First-principles data

Calculations on rhombohedral Y5Zr3N8 (R-3m) with r2SCAN+rVV10 yield an enthalpy of formation of -2.05 eV/atom.